DFT results

## Zr7N8 in P-1
r²SCAN+rVV10 results
contrast of the reflectance between polarisations at 633 nm: 10 points
mean ε2 of the transitions between bands from 800 to 2500 nm: 20.3
mean absorption of a small sphere in water from 700 to 1350 nm: 6.7 μm² per μm³
mean absorption of a small sphere in water from 400 to 700 nm: 33.2 μm² per μm³

## tetragonal Ba6Sb3O2 in I4/mmm
r2SCAN results
contrast of the reflectance between polarisations at 633 nm: 1 points

## tetragonal Y2GeO2 in I4/mmm
r²SCAN+rVV10 results
contrast of the reflectance between polarisations at 633 nm: 70 points

## rhombohedral Li2SrZn2Si2 in R-3m
r2SCAN results
contrast of the reflectance between polarisations at 633 nm: 4 points
redness a* less yellowness b*: 2.7

## orthorhombic Sc2HfN3 in Immm, wavelength: 633, thickness: 10
PBEsol results
contrast of the reflectance between polarisations at 633 nm: 6 points
redness a* less yellowness b*: 36.5

## rhombohedral Fe3Co3Si2 in R3m
r2SCAN results
contrast of the reflectance between polarisations at 633 nm: 0 points
mean ε2 of the transitions between bands from 800 to 2500 nm: 7.3
mean absorption of a small sphere in water from 700 to 1350 nm: 6.9 μm² per μm³
mean absorption of a small sphere in water from 400 to 700 nm: 12.6 μm² per μm³

## high-temperature trivanadium pentoxide
r2SCAN results
contrast of the reflectance between polarisations at 633 nm: 18 points
mean ε2 of the transitions between bands from 800 to 2500 nm: 15.4
mean absorption of a small sphere in water from 700 to 1350 nm: 17.4 μm² per μm³
mean absorption of a small sphere in water from 400 to 700 nm: 12.0 μm² per μm³

## rhombohedral LiBa5Nb4O15 in R-3m
r2SCAN results
contrast of the reflectance between polarisations at 633 nm: 1 points
redness a* less yellowness b*: 4.9

## monoclinic La3SbSe2 in C2/m
r2SCAN results
contrast of the reflectance between polarisations at 633 nm: 2 points
mean ε2 of the transitions between bands from 800 to 2500 nm: 4.7
mean absorption of a small sphere in water from 700 to 1350 nm: 21.6 μm² per μm³
mean absorption of a small sphere in water from 400 to 700 nm: 12.6 μm² per μm³

## Zr3TiN4 in R-3m
r2SCAN results
contrast of the reflectance between polarisations at 633 nm: 1 points
mean ε2 of the transitions between bands from 800 to 2500 nm: 11.2
mean absorption of a small sphere in water from 700 to 1350 nm: 0.93 μm² per μm³
mean absorption of a small sphere in water from 400 to 700 nm: 60.9 μm² per μm³

## Ba3Ru2O7 in I4/mmm
r2SCAN results
contrast of the reflectance between polarisations at 633 nm: 1 points
mean ε2 of the transitions between bands from 800 to 2500 nm: 5.5
mean absorption of a small sphere in water from 700 to 1350 nm: 20.3 μm² per μm³
mean absorption of a small sphere in water from 400 to 700 nm: 4.9 μm² per μm³

## Sr2MgReO6 in C2/m
r2SCAN results
contrast of the reflectance between polarisations at 633 nm: 1 points
mean ε2 of the transitions between bands from 800 to 2500 nm: 0.5
mean absorption of a small sphere in water from 700 to 1350 nm: 1.08 μm² per μm³
mean absorption of a small sphere in water from 400 to 700 nm: 0.4 μm² per μm³

## Ba2O in P4/nmm
r2SCAN results
contrast of the reflectance between polarisations at 633 nm: 13 points

## rhombohedral InZr4S8 in R-3m
r2SCAN results
contrast of the reflectance between polarisations at 633 nm: 1 points
mean ε2 of the transitions between bands from 800 to 2500 nm: 0.7
mean absorption of a small sphere in water from 700 to 1350 nm: 1.71 μm² per μm³
mean absorption of a small sphere in water from 400 to 700 nm: 9.0 μm² per μm³

## hexagonal KNd2S3 in P63/mmc
r2SCAN results
contrast of the reflectance between polarisations at 633 nm: 33 points
mean ε2 of the transitions between bands from 800 to 2500 nm: 1.2
mean absorption of a small sphere in water from 700 to 1350 nm: 17.2 μm² per μm³
mean absorption of a small sphere in water from 400 to 700 nm: 11.1 μm² per μm³

## YZr4N6 in Cmcm
r2SCAN results
contrast of the reflectance between polarisations at 633 nm: 13 points
mean ε2 of the transitions between bands from 800 to 2500 nm: 8.8
mean absorption of a small sphere in water from 700 to 1350 nm: 14.8 μm² per μm³
mean absorption of a small sphere in water from 400 to 700 nm: 2.9 μm² per μm³